## ZnPt₂Si₂ [C2/m]
HSE12 results
remark: without LO-TO splitting
maximum zone-center phonon frequency (no LO-TO splitting): 459 1/cm